First-principles data

| crystal | symmetry | case | theory | remark | result |
|---|---|---|---|---|---|
| RbScSSe | R3m | on the lattice of KScSSe | hybrid DFT (HSE06) | - | calculated smallest direct gap 3.380 eV; shear modulus (Hill average) 33.99 GPa; Young's modulus (Hill average) 85.80 GPa; elastic constant C11 103.1 GPa; elastic constant C12 32.51 GPa; elastic constant C13 40.40 GPa |
| Rb2MgCdF6 | Fm-3m | - | PBEsol+D3 | - | calculated smallest direct gap 5.073 eV |
| CsHg2TlTe4 | I222 | - | PBEsol+D3(BJ) | doubtful: it relaxed to a cell whose proportions differ from the given one's by over 8% | calculated smallest direct gap 0.780 eV |
| ZrTeSe4 | C2/m | - | evGW0@r2SCAN | - | calculated smallest direct gap 0.992 eV |
| YNaSn2S4 | P2/m | on the lattice of YAgSn2S4 | M11 | - | calculated smallest direct gap 5.389 eV |
| CdSiCl6 | R-3 | - | DD-r2SCANH | - | calculated smallest direct gap 4.846 eV |
| Hf3Ti2S5Se5 | Cm | -2% biaxial strain in the (010) plane | HSE06+D3(BJ) | - | calculated smallest direct gap 0.658 eV |
| ordered Cd0.125Zn0.875O | P3m1 | +2% biaxial strain in the (11-20) plane | hybrid DFT (HSE06) | - | calculated smallest direct gap 1.667 eV; energy relative to the unstrained cell 6.194 meV/atom; mean in-plane stress, positive in tension 4.040 GPa |
| AsS2 | C2/m | +2% uniaxial strain along [010] | evGW0@PBEsol | - | calculated smallest direct gap 2.076 eV |
| Hf3TiS4Se4 | P-3m1 | +1.5% biaxial strain in the (0001) plane, other dimensions held | vdW-DF-cx | doubtful: the gap is so narrow that the bands may be crossed or inverted | calculated smallest direct gap 0.232 eV |
| Pb5Ge3O8 | Cm | - | GW (G0W0@r2SCAN) | - | calculated smallest direct gap 2.587 eV |
| RbNaSc2S4 | P-6m2 | - | DD-RSH-CAM | - | calculated smallest direct gap 4.184 eV |